First-principles data

compound, symmetry, case, theory, remark, result
GeSi2O6, No. 5, uniaxial [001] strain of -2%, HSE06@PBE, -, calculated minimum direct band gap 6.685 eV
Li3Ga, No. 225, -, PBE, -, elastic stiffness c44 30.44 GPa; Hill-averaged Poisson ratio 0.248
ordered Al0.5In0.5GaO3, No. 146, -, LDA, doubtful, harmonic average of the effective mass of holes over crystal directions 1.584 m₀
Sc3YIn2N6, No. 12, -, LDA, -, cell volume per atom 12 Å3/atom
VGe2Sb, No. 156, under an applied pressure of 6 GPa, rev-vdW-DF2, -, electronic DOS in a window of about ±0.4 eV centered on the Fermi energy 0.732 states/eV per atom
CdHg5Te6, No. 5, -, MACE-MPA-0 (machine-learned potential), -, formation energy -0.2 eV atom⁻¹
ZrSnS2Se2, C2, -, PBE0@PBE, -, calculated energy band gap 2.8 eV
ordered Hf0.5Zr0.5VS4, No. 10, FM spin arrangement, LDA, -, net magnetic moment μ 0.1 μB/atom